Task: estimate the HSE06-D3(BJ)//r²SCAN+rVV10 with a ωB97M-V cluster correction result for the etch step (*Si)2(*SiH)Si(NH2) + HF(g) → (*Si)2(*SiH)SiF + NH3(g) (HF replacing NH2) on Si(100)-(2×1) saturated with coadsorbed NH2 and H (one of each per dimer, NH2 in a same-side arrangement along the row) (A_cell = 1.18 nm²) (remark: r2SCAN+rVV10 missed its lab check on barriers).
Answer: activation barrier relative to the adsorbed reactants 0.39 eV, transition state energy E_TS referenced to the free reactants -0.30 eV and activation energy of the reverse reaction starting from the adsorbed products 0.85 eV

Q: What does rev-vdW-DF2//r²SCAN+rVV10 give for the reaction O-SiH2(NHtBu)* + H2O → O-SiH2(OH)* + tBuNH2 (co-reactant's ligand exchange; following O-H* + SiH2(NHtBu)2 → O-SiH2(NHtBu)* + tBuNH2; the grafted Si is bonded to one O of the surface) on a-SiO2 surface, OH coverage 4.1 nm⁻² (in-plane supercell area 1.45 nm²) (remark: r2SCAN+rVV10 missed its lab check on barriers; a higher saddle may lie on the way; one patch of a glass that a learned potential made)?
A: The activation barrier relative to the adsorbed state is 0.25 eV, the relative energy of the transition state (zero = separated reactants) is -0.20 eV and the E_a,overall incl. desorption (largest energy increase from any state to a later one) is 0.25 eV.

Q: What does HSE06-D3(BJ)//r²SCAN+rVV10 with a ωB97M-V cluster correction give for the etch step H2O2(g) → H2O (near the surface, with no covalent bond to it) + O (on the site's own Ge and its neighbour Si), with the surface's Ge-Si (the named bond) parted (the first reaction of H2O2 near the Ge-Si dimer bond of (*Si)2(*SiH)GeH) on Si0.5Ge0.5(100)-(2×1), with one H on each dimer atom (at a site where one Si atom starts bonded to H at 1.49, Ge at 2.38, Ge at 2.39, Ge at 2.44 Å, 1.22 nm² cell) (remark: r2SCAN+rVV10 missed its lab check on barriers; another bond may react more easily; one random arrangement of the alloy)?
A: The activation barrier relative to the adsorbed state is 1.31 eV, the apparent activation barrier relative to the separated reactants is 1.07 eV, the reverse reaction barrier is 5.87 eV and the overall barrier (largest rise from any state to a later one) is 1.31 eV.

Q: What does HSE06-D3(BJ)//r²SCAN+rVV10 give for the ligand transfer F* + Zn(CH3)2 → CH3* + ZnF(CH3), which hands CH3 to a top Al atom (originally bonded to 3 O and 3 F) on fluorinated α-Al2O3(0001) with 15.3 F/nm² (1.37 nm² slab cell) (remark: r2SCAN+rVV10 missed its lab check on barriers; a surface atom is also pulled from its site)?
A: The activation barrier relative to the adsorbed state is 1.90 eV, the apparent activation barrier relative to the separated reactants is 1.53 eV and the activation energy of the reverse reaction, measured from the adsorbed products is 0.36 eV.